{"formula": "Ta-Nb-W-Ti compound TaNb2W2Ti", "sg": "Cmmm, no. 65", "xc": "PET-OMAD-S (machine-learned potential)", "Hill shear modulus [GPa]": 31.94, "Young's modulus E in the Hill approximation [GPa]": 90.32, "Hill-averaged Poisson ratio": 0.414, "polycrystalline longitudinal sound velocity [km/s]": 4.092, "shear sound speed (polycrystalline) [km/s]": 1.568, "θ_D from the mean sound velocity [K]": 207.3}
{"formula": "ScCu2GaO4", "sg": "P-3m1", "xc": "DFT (PBEsol)", "Hill shear modulus [GPa]": 50.15, "Young's modulus E in the Hill approximation [GPa]": 135.7, "single-crystal elastic constant C11 [GPa]": 215.7, "single-crystal elastic constant C12 [GPa]": 80.74, "single-crystal elastic constant C13 [GPa]": 109.0}
{"formula": "Cu3Al3SiSe8", "sg": "P-4, no. 81", "xc": "PET-OMAD-S (machine-learned potential)", "Hill shear modulus [GPa]": 26.59, "Young's modulus E in the Hill approximation [GPa]": 69.16, "single-crystal elastic constant C11 [GPa]": 79.91, "single-crystal elastic constant C12 [GPa]": 42.08, "single-crystal elastic constant C13 [GPa]": 49.34, "single-crystal elastic constant C33 [GPa]": 79.88}
{"formula": "Cu2InAlO4", "sg": "C2/m", "xc": "DFT (r2SCAN)", "Hill shear modulus [GPa]": 57.74, "Young's modulus E in the Hill approximation [GPa]": 154.6, "Hill-averaged Poisson ratio": 0.338, "polycrystalline longitudinal sound velocity [km/s]": 6.360, "shear sound speed (polycrystalline) [km/s]": 3.143}
{"formula": "barium silver arsenide (Ba2AgAs)", "sg": "Fm-3m, no. 225", "xc": "DFT (PBEsol)", "Hill shear modulus [GPa]": 22.36, "Young's modulus E in the Hill approximation [GPa]": 55.71, "single-crystal elastic constant C11 [GPa]": 69.59, "single-crystal elastic constant C12 [GPa]": 20.00, "single-crystal elastic constant C44 [GPa]": 20.87, "Hill-averaged Poisson ratio": 0.246}
{"formula": "copper indium gallium selenide (Cu2InGaSe4)", "sg": "I-4, no. 82", "xc": "DFT (r2SCAN)", "Hill shear modulus [GPa]": 27.03, "Young's modulus E in the Hill approximation [GPa]": 71.09, "highest phonon frequency at q = 0 for the cell used in the calculation [cm⁻¹]": 232.0, "formation energy referenced to the I-42d phases of CuGaSe2 and CuInSe2 [meV per atom]": 3.545, "Hill-averaged Poisson ratio": 0.315, "polycrystalline longitudinal sound velocity [km/s]": 4.223}
{"formula": "zirconium molybdenum nickel silicide (ZrMoNiSi3)", "sg": "Amm2, no. 38", "xc": "MACE-MPA-0 (machine-learned potential)", "Hill shear modulus [GPa]": 53.43, "Young's modulus E in the Hill approximation [GPa]": 143.0, "Hill-averaged Poisson ratio": 0.339, "polycrystalline longitudinal sound velocity [km/s]": 5.980, "shear sound speed (polycrystalline) [km/s]": 2.955, "θ_D from the mean sound velocity [K]": 401.1}
{"formula": "CuAl2SeTe3", "sg": "P1, no. 1", "xc": "MACE-MPA-0 (machine-learned potential)", "Hill shear modulus [GPa]": 11.08, "Young's modulus E in the Hill approximation [GPa]": 28.98, "Hill-averaged Poisson ratio": 0.307, "polycrystalline longitudinal sound velocity [km/s]": 2.906, "shear sound speed (polycrystalline) [km/s]": 1.532, "θ_D from the mean sound velocity [K]": 165.8}
{"formula": "InAl4Sb2P3", "sg": "Cm, no. 8", "xc": "hybrid DFT (HSE06)", "Hill shear modulus [GPa]": 39.68, "Young's modulus E in the Hill approximation [GPa]": 100.2, "highest phonon frequency at q = 0 for the cell used in the calculation [cm⁻¹]": 432.9, "formation energy referenced to the Cm phases of InAl4Sb5 and InAl4P5 [meV per atom]": 49.94, "Hill-averaged Poisson ratio": 0.262, "empirical Vickers hardness estimate [GPa]": 5.991}
{"formula": "cadmium mercury zinc sulfide (Cd3HgZn2S6)", "sg": "P3m1, no. 156", "xc": "PET-OMat-S (machine-learned potential)", "Hill shear modulus [GPa]": 21.15, "Young's modulus E in the Hill approximation [GPa]": 56.37, "single-crystal elastic constant C11 [GPa]": 82.64, "single-crystal elastic constant C12 [GPa]": 43.42, "single-crystal elastic constant C13 [GPa]": 37.33, "single-crystal elastic constant C33 [GPa]": 104.7}
{"formula": "Sc-Mg-In compound Sc3MgIn2", "sg": "P4/mmm, no. 123", "xc": "PET-OMat-S (machine-learned potential)", "Hill shear modulus [GPa]": 27.33, "Young's modulus E in the Hill approximation [GPa]": 71.25, "single-crystal elastic constant C11 [GPa]": 68.65, "single-crystal elastic constant C12 [GPa]": 55.85, "single-crystal elastic constant C13 [GPa]": 55.49, "single-crystal elastic constant C33 [GPa]": 74.01}
{"formula": "Rb2NaAgTiTe4", "sg": "C222, no. 21", "xc": "MACE-MPA-0+D3(BJ) (machine-learned potential)", "Hill shear modulus [GPa]": 7.54, "Young's modulus E in the Hill approximation [GPa]": 19.71, "Hill-averaged Poisson ratio": 0.306, "polycrystalline longitudinal sound velocity [km/s]": 2.459, "shear sound speed (polycrystalline) [km/s]": 1.299, "θ_D from the mean sound velocity [K]": 131.5}
{"formula": "Li-Nb-Os-Pb compound LiNbOsPb", "sg": "F-43m, no. 216", "xc": "DFT (PBEsol)", "Hill shear modulus [GPa]": 58.31, "Young's modulus E in the Hill approximation [GPa]": 156.7, "single-crystal elastic constant C11 [GPa]": 221.7, "single-crystal elastic constant C12 [GPa]": 139.9, "single-crystal elastic constant C44 [GPa]": 73.96}
{"formula": "AuAt", "sg": "F-43m", "xc": "DFT (PBEsol)", "Hill shear modulus [GPa]": 6.69, "Young's modulus E in the Hill approximation [GPa]": 19.08, "single-crystal elastic constant C11 [GPa]": 47.37, "single-crystal elastic constant C12 [GPa]": 40.89, "single-crystal elastic constant C44 [GPa]": 10.83, "Hill-averaged Poisson ratio": 0.426}
{"formula": "Ru-Rh-Au compound Ru3RhAu4", "sg": "C222, no. 21", "xc": "PET-OMat-S (machine-learned potential)", "Hill shear modulus [GPa]": 63.00, "Young's modulus E in the Hill approximation [GPa]": 170.8, "highest phonon frequency at q = 0 for the cell used in the calculation [cm⁻¹]": 199.3, "formation energy referenced to the I41/amd phases of RhAu and RuAu [meV per atom]": 5.100, "Hill-averaged Poisson ratio": 0.356, "polycrystalline longitudinal sound velocity [km/s]": 4.219}
{"formula": "Zr3MoPt2", "sg": "P4/mmm", "xc": "PET-OMat-S (machine-learned potential)", "Hill shear modulus [GPa]": 43.63, "Young's modulus E in the Hill approximation [GPa]": 119.6, "single-crystal elastic constant C11 [GPa]": 219.4, "single-crystal elastic constant C12 [GPa]": 133.1, "single-crystal elastic constant C13 [GPa]": 117.5, "single-crystal elastic constant C33 [GPa]": 214.2}